DFT (r2SCAN) gives Yb6Cu16Al7 (space group Fm-3m) a sizes of spin moments (with spin-orbit coupling, Yb) of 0.15 μB and a net spin moment (with spin-orbit coupling) of 0.34 μB per formula unit.
DFT (r2SCAN) gives Ba3ScTi2O9 (space group #164) an electrons per atom (filled shells, O 2p) of 5.1 and a band centre from the Fermi level (filled shells, O 2p) of -1.83 eV.
DFT (r2SCAN) predicts that CaNiSi (space group #198) has an interband ε2 (3 eV) of 7.5 and an interband ε2 (5 eV) of 6.2.
r²SCAN+U+rVV10 predicts that CuFe2Cl8 (space group #12) has a distance to the next valence band of its spin of 0.22 eV.
hybrid DFT (HSE06) predicts that Li2MgRh2O6 (space group #12) has a sizes of the largest moments within atomic spheres (Rh) of 0.61 μB and a sizes of the largest moments within atomic spheres (O) of 0.15 μB.
DFT (r2SCAN) gives SrZnS2 (space group Pnma) a nearest neighbours (Zn–S) of 2.24 Å and a nearest neighbours (Sr–S) of 2.95 Å.
r²SCAN+U predicts that CoPuO4 (space group #65) has a formation energy of -2.15 eV per atom.
r²SCAN+rVV10 predicts that HgInSeCl (space group #156) has a distance to the next valence band of 1.91 eV.
r²SCAN+rVV10 gives K2PrInI6 (space group #146) a formation energy of -1.40 eV per atom.
DFT (r2SCAN) predicts that Sr2RhPtGa4 (space group #38) has an absorption of a small sphere in water (400 to 700 nm) of 27 μm²/μm³ and an absorption of a small sphere in water (700 to 1350 nm) of 5.7 μm²/μm³.
r²SCAN+rVV10 predicts that CdAu2I4 (space group #82) has a distance to the next valence band of 0.00 eV.
r²SCAN+rVV10 gives C13H18N2O3 (space group #4) a formation energy of -0.16 eV per atom.
r²SCAN+rVV10 predicts that C24H24B2O6 (space group #2) has an electrons per atom (filled shells, C 2p) of 2.8, a band centre from the valence band top (filled shells, C 2p) of -5.34 eV, an electrons per atom (filled shells, H 1s) of 0.7, a band centre from the valence band top (filled shells, H 1s) of -5.77 eV, an electrons per atom (filled shells, B 2p) of 1.3 and a band centre from the valence band top (filled shells, B 2p) of -5.83 eV.
DFT (r2SCAN) gives SrRhZn (space group #129) a computed band gap of 0.00 eV.
DFT (r2SCAN) gives KSi2P3 (space group #15) a mean Bader basin volume (K) of 21.9 Å³, a mean Bader basin volume (Si) of 8.8 Å³ and a mean Bader basin volume (P) of 32.0 Å³.
hybrid DFT (HSE06) gives YAsTe (space group #62) a computed band gap with spin-orbit coupling of 0.00 eV.
DFT (r2SCAN) gives Ba2SrIn (space group #123) a nearest neighbours (Ba–In) of 3.64 Å and a nearest neighbours (Sr–Sr) of 4.34 Å.
r²SCAN+rVV10 predicts that Ca2SeAt2 (space group #166) has an electrons per atom (filled shells, Se 4p) of 5.4, a band centre from the valence band top (filled shells, Se 4p) of -1.90 eV, an electrons per atom (filled shells, At 6p) of 5.6 and a band centre from the valence band top (filled shells, At 6p) of -1.39 eV.
DFT (r2SCAN) gives CaSc5In6 (space group #71) a volume of 23.1 Å³ per atom.
DFT (r2SCAN) predicts that CaGa2Al4 (space group #65) has a formation energy of -0.23 eV per atom.
DFT (r2SCAN) predicts that RhPt3Si4 (space group #6) has a mean Bader basin volume (Rh) of 16.6 Å³, a mean Bader basin volume (Pt) of 19.7 Å³ and a mean Bader basin volume (Si) of 10.5 Å³.
DFT (r2SCAN) predicts that Mg2PdO4 (space group #65) has a shear modulus of 79.2 GPa, a Young's modulus of 196 GPa, a Poisson ratio of 0.24, a density of 4.80 g/cm³, a hydrostatic bulk modulus of 121 GPa and a universal anisotropy index of 0.33.
r²SCAN+rVV10 predicts that RbLi2Br3 (space group #71) has an electrons per atom (filled shells, Rb 4p) of 6.0, a band centre from the valence band top (filled shells, Rb 4p) of -9.26 eV, an electrons per atom (filled shells, Br 4p) of 5.8 and a band centre from the valence band top (filled shells, Br 4p) of -1.28 eV.
DFT (r2SCAN) gives manganese ditelluride (space group #58) an elastic constant (C11) of 91.5 GPa, an elastic constant (C12) of 29.0 GPa, an elastic constant (C13) of 18.6 GPa, an elastic constant (C22) of 79.1 GPa, an elastic constant (C23) of 21.4 GPa and an elastic constant (C33) of 53.9 GPa.
DFT (r2SCAN) gives Cu3O3F (space group #2) an elastic constant (C11) of 235 GPa, an elastic constant (C12) of 79.7 GPa, an elastic constant (C13) of 74.5 GPa, an elastic constant (C22) of 167 GPa, an elastic constant (C23) of 49.3 GPa and an elastic constant (C33) of 223 GPa.
DFT (r2SCAN) gives Ca2PtGa2 (space group #12) (remark: metallic, and in good metals electrons carry most of the heat) a bulk over shear modulus of 2.31, a longitudinal sound speed of 3.80 km/s, a transverse sound speed of 1.99 km/s, a mean sound speed of 2.23 km/s, a Debye temperature of 235 K and a minimum lattice thermal conductivity of 0.54 W/(m K).
r²SCAN+rVV10 gives Rb2CePd3S6 (space group Fmmm) a mean Bader charge (Rb) of 0.84 e, a mean Bader charge (Ce) of 1.90 e, a mean Bader charge (Pd) of 0.28 e and a mean Bader charge (S) of -0.74 e.
DFT (r2SCAN) predicts that HfPdIn5 (space group #123) has a colour CIELAB (L*) of 82, a colour CIELAB (a*) of -1, a colour CIELAB (b*) of 0.00 and a colour CIELAB (C*) of 1.
DFT (r2SCAN) gives Ba3Sr2Al5Sn (space group P-6m2) a volume of 31.1 Å³ per atom.
r²SCAN+rVV10 predicts that Pb3O2I2 (space group #62) has an electron mass (along c) of 0.53 m_e, an electron mass (along b) of 0.57 m_e and an electron mass (along a) of 1.8 m_e.
r²SCAN+rVV10 predicts that Sr3CaNi2 (space group #12) has a states at the Fermi level of 0.54 per eV per atom.
DFT (r2SCAN) gives Y2Pd3AgSi4 (space group P-4m2) a mean Bader charge (Y) of 1.77 e, a mean Bader charge (Pd) of -1.27 e, a mean Bader charge (Ag) of -0.48 e and a mean Bader charge (Si) of 0.19 e.